Simulation summary

1. Sr₃SbBr₃ (Pm3̄m): SG4 c44 11.08 GPa, ν (Hill average) 0.244, vL (polycrystal) 3.546 km s⁻¹, vt (polycrystal) 2.062 km s⁻¹, elastic-constant Debye temperature TD 204.6 K
2. ScGa₄AlP₆ (P3m1): HISS (remark: doubtful: the cell is unstable against strain in DFT) c44 0.43 GPa, ν (Hill average) 0.408
3. CuHf2Sb3 (P-4m2): PET-OMAD-S (machine-learned potential) c44 38.08 GPa, ν (Hill average) 0.309, vL (polycrystal) 3.855 km s⁻¹, vt (polycrystal) 2.026 km s⁻¹, elastic-constant Debye temperature TD 244.1 K
4. KLaTe₂ (R3̄m): GGA-PBEsol c44 17.38 GPa, ν (Hill average) 0.259, vL (polycrystal) 3.149 km s⁻¹, vt (polycrystal) 1.796 km s⁻¹, elastic-constant Debye temperature TD 177.3 K